ZnTe, V$_{Zn}$–Al$_{Zn}$ center, charge state -1, Cs symmetry
functional: PBEsol at r2SCAN's lattice
average distance between the defect Al and its 4 neighbouring Te atoms in a supercell of 64 lattice sites sampled at a single k-point: 2.660 angstrom